DFT results

Formula, Symmetry, Method, Result
hexagonal Ti4N3S, P63/mmc, r²SCAN, Ti 3d PDOS per atom integrated over occupied states 2.6; normalized first moment of the occupied Ti 3d projected density of states about EF -3.68 eV; N 2p PDOS per atom integrated over occupied states 4.2; normalized first moment of the occupied N 2p projected density of states about EF -5.61 eV; S 3p PDOS per atom integrated over occupied states 4.6; normalized first moment of the occupied S 3p projected density of states about EF -5.70 eV
tetragonal NbWPt14, P4/mmm, r²SCAN, Nb 4d PDOS per atom integrated over occupied states 4.0; normalized first moment of the occupied Nb 4d projected density of states about EF -3.99 eV; W 5d PDOS per atom integrated over occupied states 4.7; normalized first moment of the occupied W 5d projected density of states about EF -4.02 eV; Pt 5d PDOS per atom integrated over occupied states 8.9; normalized first moment of the occupied Pt 5d projected density of states about EF -3.60 eV
Ba2RhIr3Sn4, P-4m2, r²SCAN, Ba 5p PDOS per atom integrated over occupied states 6.0; normalized first moment of the occupied Ba 5p projected density of states about EF -13.27 eV; Rh 4d PDOS per atom integrated over occupied states 8.6; normalized first moment of the occupied Rh 4d projected density of states about EF -2.34 eV; Ir 5d PDOS per atom integrated over occupied states 8.3; normalized first moment of the occupied Ir 5d projected density of states about EF -2.39 eV
MgNi3In2, Cmmm, r²SCAN, Ni 3d PDOS per atom integrated over occupied states 9.0; normalized first moment of the occupied Ni 3d projected density of states about EF -1.68 eV; In 5s PDOS per atom integrated over occupied states 1.2; normalized first moment of the occupied In 5s projected density of states about EF -6.57 eV; In 5p PDOS per atom integrated over occupied states 2.6; normalized first moment of the occupied In 5p projected density of states about EF -3.83 eV
orthorhombic Ag2Zr(SeO3)2F2, Cmce, r²SCAN, Ag 4d PDOS per atom integrated over occupied states 9.9; VBM-referenced center of mass of the occupied Ag 4d partial DOS -1.59 eV; Zr 4d PDOS per atom integrated over occupied states 1.6; VBM-referenced center of mass of the occupied Zr 4d partial DOS -5.24 eV; Se 4p PDOS per atom integrated over occupied states 2.1; VBM-referenced center of mass of the occupied Se 4p partial DOS -5.75 eV
tetragonal Ca5Al2Sn, I4/mcm, r²SCAN, Al 3p PDOS per atom integrated over occupied states 3.3; normalized first moment of the occupied Al 3p projected density of states about EF -1.33 eV; Sn 5s PDOS per atom integrated over occupied states 1.7; normalized first moment of the occupied Sn 5s projected density of states about EF -7.04 eV; Sn 5p PDOS per atom integrated over occupied states 4.3; normalized first moment of the occupied Sn 5p projected density of states about EF -1.57 eV
triclinic C12H44N4O16P4, P-1, r²SCAN+rVV10, O 2p PDOS per atom integrated over occupied states 5.0; VBM-referenced center of mass of the occupied O 2p partial DOS -2.37 eV; N 2p PDOS per atom integrated over occupied states 3.2; VBM-referenced center of mass of the occupied N 2p partial DOS -6.09 eV
orthorhombic ZrTa3B4, Pmm2, r²SCAN, Zr 4d PDOS per atom integrated over occupied states 3.0; normalized first moment of the occupied Zr 4d projected density of states about EF -2.43 eV; Ta 5d PDOS per atom integrated over occupied states 3.9; normalized first moment of the occupied Ta 5d projected density of states about EF -2.89 eV; B 2p PDOS per atom integrated over occupied states 2.5; normalized first moment of the occupied B 2p projected density of states about EF -4.17 eV
hexagonal YCuSn, P63/mmc, r²SCAN, Y 4d PDOS per atom integrated over occupied states 2.1; normalized first moment of the occupied Y 4d projected density of states about EF -2.43 eV; Cu 3d PDOS per atom integrated over occupied states 9.7; normalized first moment of the occupied Cu 3d projected density of states about EF -3.26 eV; Sn 5s PDOS per atom integrated over occupied states 1.4; normalized first moment of the occupied Sn 5s projected density of states about EF -8.02 eV
hexagonal CaNi4Ga6, P-6m2, r²SCAN, Ni 3d PDOS per atom integrated over occupied states 8.9; normalized first moment of the occupied Ni 3d projected density of states about EF -2.03 eV; Ga 4s PDOS per atom integrated over occupied states 1.2; normalized first moment of the occupied Ga 4s projected density of states about EF -6.59 eV; Ga 4p PDOS per atom integrated over occupied states 2.3; normalized first moment of the occupied Ga 4p projected density of states about EF -3.90 eV
triclinic PbOsF7, P-1, r²SCAN+rVV10, Pb 6s PDOS per atom integrated over occupied states 1.9; VBM-referenced center of mass of the occupied Pb 6s partial DOS -4.80 eV; Pb 6p PDOS per atom integrated over occupied states 0.6; VBM-referenced center of mass of the occupied Pb 6p partial DOS -3.68 eV; Os 5d PDOS per atom integrated over occupied states 5.0; VBM-referenced center of mass of the occupied Os 5d partial DOS -4.33 eV
tetragonal Co2FeAl, P4/mmm, r²SCAN, Co 3d PDOS per atom integrated over occupied states 7.9; normalized first moment of the occupied Co 3d projected density of states about EF -2.02 eV; Fe 3d PDOS per atom integrated over occupied states 6.6; normalized first moment of the occupied Fe 3d projected density of states about EF -3.12 eV; Al 3p PDOS per atom integrated over occupied states 2.5; normalized first moment of the occupied Al 3p projected density of states about EF -4.03 eV
tetragonal ScCoPt2, P4/mmm, r²SCAN, Sc 3d PDOS per atom integrated over occupied states 1.9; normalized first moment of the occupied Sc 3d projected density of states about EF -3.14 eV; Co 3d PDOS per atom integrated over occupied states 7.7; normalized first moment of the occupied Co 3d projected density of states about EF -2.22 eV; Pt 5d PDOS per atom integrated over occupied states 9.0; normalized first moment of the occupied Pt 5d projected density of states about EF -3.72 eV
monoclinic Yb4YO(BO3)3, Cm, r²SCAN, Yb 5d PDOS per atom integrated over occupied states 0.9; VBM-referenced center of mass of the occupied Yb 5d partial DOS -7.36 eV; Yb 4f PDOS per atom integrated over occupied states 13.8; VBM-referenced center of mass of the occupied Yb 4f partial DOS -0.15 eV; Y 4d PDOS per atom integrated over occupied states 1.2; VBM-referenced center of mass of the occupied Y 4d partial DOS -7.09 eV
Bi3ScO7, C2221, r²SCAN, Bi 6s PDOS per atom integrated over occupied states 1.6; normalized first moment of the occupied Bi 6s projected density of states about EF -9.04 eV; Bi 6p PDOS per atom integrated over occupied states 1.2; normalized first moment of the occupied Bi 6p projected density of states about EF -4.57 eV; Sc 3d PDOS per atom integrated over occupied states 1.1; normalized first moment of the occupied Sc 3d projected density of states about EF -3.28 eV
monoclinic Ni4ZnSn, C2/m, r²SCAN, Sn 5p PDOS per atom integrated over occupied states 3.2; normalized first moment of the occupied Sn 5p projected density of states about EF -4.55 eV